First-principles data

| Formula | Space group | System | Functional | Calculated band gap [eV] |
|---|---|---|---|---|
| Ca2PtRhSi2 | P21/m, #11 | +0.75% biaxial strain in the (001) plane | rSCAN | 0.00 |